{"compound": "wurtzite GaN with 12.5% Mg and 12.5% Hf on the cation sublattice", "system": "stress-free, one quasi-random Ga36Mg6Hf6N48 cell, uniform polarization reversal through the layered hexagonal structure", "method": "LDA", "remark": "the same calculation in r2SCAN+rVV10 missed its lab check; real films switch at far lower fields", "homogeneous-switching coercive field from the path's steepest slope, forward [MV/cm]": 23.8, "homogeneous-switching coercive field from the path's steepest slope, backward [MV/cm]": 25.2}
{"compound": "isolated system of one neutral chromium atom and one neutral copper atom", "system": "lowest electronic state found, positive if the Cu end is positive", "method": "scalar-relativistic r2SCAN", "dipole moment at a separation of 0.25 Å [D]": -0.28, "dipole moment at a separation of 0.3 Å [D]": 0.70, "dipole moment at a separation of 0.35 Å [D]": -2.01, "dipole moment at a separation of 0.4 Å [D]": -3.35, "dipole moment at a separation of 0.45 Å [D]": -2.77, "dipole moment at a separation of 0.5 Å [D]": -2.34}